Calculated properties

| compound | case | method | remark | shortest relaxed distance from the inserted H to a Zr [Å] | shortest relaxed distance from the inserted H to a O [Å] | shortest relaxed distance from the inserted H to a Hf [Å] |
|---|---|---|---|---|---|---|
| short-circuited TiN(111)/Hf0.5Zr0.5O2(001)/TiN(111) capacitor with a polar Pca2_1 film and Ti-terminated electrodes | 8 cation planes thick, ordered alloy, rock-salt TiN strained to fit the film, abrupt single-domain model, polarization counted from cubic fluorite, polarized from bottom to top, with one added H atom between cation planes 5 and 6 from the bottom, one per 79 Å², neutral cell | r2SCAN+rVV10 | not checked against measurements; the film became distorted at an interface | 2.20 | 2.13 | 2.00 |